Simulation summary

compound, space group, method, result
Ni₃K₂F₈, C2/m, r2SCAN+U, energy of formation -2.53 eV per atom
Sr3Co2NbO9, C2, HSE, calculated band gap 1.23 eV